Calculated properties

CH3OH* → CH3O* + H* on Mo(110) already carrying 10.7 × 10¹⁴ O adatoms/cm² (1.12 nm² cell) was studied in rev-vdW-DF2 (remark: this method missed its lab check on clean surfaces' barriers; the layer has a lower arrangement that the search missed; any barrier to entering the layer is left out), where its E_TS − E(gas-phase reactant) equals -0.38 eV.